MgPd3 (Pmmn), at 6 GPa / WC / electronic DOS in a window of about ±0.2 eV centered on the Fermi energy: 0.688 states/eV per atom
Zr3Au2In (P4/mmm, no. 123), +2% uniaxial strain along [001], other dimensions held / DFT-LDA / electronic DOS in a window of about ±0.2 eV centered on the Fermi energy: 0.844 states/eV per atom / uniaxial normal stress (compression negative): 3.749 GPa
indium monosulfide (InS) (P6_3/mmc, no. 194), at 2 GPa / DD-r²SCANH / calculated minimum vertical band gap: 2.103 eV [observed: InS (β, orthorhombic) at ambient pressure: smallest direct gap 2.58 eV]
Pb7STe6 (C2/m, no. 12), -0.5% biaxial strain in the (001) plane / GFN1-xTB (tight binding) / mean atomic volume: 28.8 Å3/atom